DFT results

Mg6Zr3Sc5 (Amm2) by PET-MAD-S 1.6 (machine-learned potential) (remark: doubtful: the cell and its end members may not have kept one structure) => mixing energy relative to Mg3Zr4 and Mg3Sc4 in the I4/mmm structure -2.747 meV per atom